O3-sodium cobalt oxide, +1% isotropic strain within the (0001) plane by DFT (PBEsol) -> V/N 9 Å³ per atom
C15 CaPd2 (space group Fd-3m) by r2SCAN meta-GGA (remark: doubtful) -> electron-phonon coupling constant λ 0.288, electron mean free path (EMFP) at room temperature 8.563 nm